First-principles data

PBEsol predicts that the band of the O-H stretch of OH bonded to Sn (3 modes per cell) at the reacting site before the step Sn-O-H* + HfCl4 → Sn-O-HfCl3* + HCl (earlier: SnCl4 binds at O-H and loses Cl as HCl, then H2O replaces the grafted group's Cl with OH, releasing HCl (three times)) on α-cristobalite SiO2(101) with 4.9 single silanols per nm² (1.6 nm² cell) has an average length of the stretching bonds of 0.975 Å.
r2SCAN+rVV10 gives the band of the N-C stretch of CH3 bonded to N (mixed with the C-C stretch of CH3 bonded to C; N-C stretch of CH2 bonded to C and N; 2 modes per cell) at the reacting site after the step N-H* + Hf(NEtMe)4 → N-Hf(NEtMe)3* + HNEtMe on (2×1)-reconstructed Si(100) surface with each dimer capped by one NH₂ and one H and all NH₂ on the same side of the row (supercell cross-section 1.2 nm²) (remark: the product may have lower forms) an average length of the stretching bonds of 1.450 Å, a Cartesian interatomic force constant along the bond of 19.7 eV/Å² and a contribution of the assigned motion to the band of 32 %.